Calculated properties

W4VNb5 (space group P4/mmm), (1 0 1) surface, t_film = 6.3 Å by r²SCAN -> mean nearest-neighbor separation 2.628 Å, film thickness t from the outermost nuclear positions 5.251 Å, shortest interatomic distance d_min 2.512 Å
CrAsTe (space group Pca21), (1 0 0) surface, t_film = 6.3 Å by HSE -> mean nearest-neighbor separation 2.519 Å, film thickness t from the outermost nuclear positions 4.696 Å, shortest interatomic distance d_min 2.458 Å
AlZn2Cu (space group I4/mmm), (1 0 0) surface, t_film = 5.6 Å by r²SCAN -> mean nearest-neighbor separation 2.606 Å, film thickness t from the outermost nuclear positions 3.931 Å, shortest interatomic distance d_min 2.474 Å
PtMgO3 (space group R3c), (11-20) surface, t_film = 5.2 Å by r²SCAN -> mean nearest-neighbor separation 1.944 Å, film thickness t from the outermost nuclear positions 4.350 Å, shortest interatomic distance d_min 1.829 Å
Pt3Ru4 (space group I4/mmm), (1 1 0) surface, t_film = 9.5 Å by r²SCAN -> mean nearest-neighbor separation 2.592 Å, film thickness t from the outermost nuclear positions 7.639 Å, shortest interatomic distance d_min 2.501 Å
Au2Nb (space group P6/mmm), (10-10) surface, t_film = 4.0 Å by r²SCAN -> mean nearest-neighbor separation 2.743 Å, film thickness t from the outermost nuclear positions 2.796 Å, shortest interatomic distance d_min 2.743 Å
PtPd5GeSi2 (space group Amm2), (010) surface, 22.3 Å film by r²SCAN -> mean nearest-neighbor separation 2.425 Å, film thickness t from the outermost nuclear positions 20.61 Å, shortest interatomic distance d_min 2.320 Å
CuSrGe (space group I41md), (1 1 0) surface, t_film = 12.1 Å by r²SCAN -> mean nearest-neighbor separation 2.657 Å, film thickness t from the outermost nuclear positions 10.72 Å, shortest interatomic distance d_min 2.319 Å